Calculated properties

Task: estimate the GFN1-xTB (tight binding) result for GeSi3C4 (P3m1, No. 156) (under biaxial strain of +1.5% in the (0001) plane, other dimensions fixed).
Answer: theoretical band-gap energy 2.66 eV

Q: What does PBE give for Bi6SrBa (P4/mmm, No. 123) (uniaxially strained by -3% along [100], zero transverse strain) (remark: doubtful)?
A: The density of states within about 0.2 eV of the Fermi energy is 0.535 states/eV per atom and the E(ε) − E(0) is 4.379 meV/atom.